Calculations on a (01-12) slab of Ta8Rh [R-3] with r2SCAN meta-GGA yield a work function of 4.00 eV.
Calculations on a (1 1 1) slab of perovskite lutetium nickelate [Pnma] with r2SCAN meta-GGA yield a work function of 5.98 eV.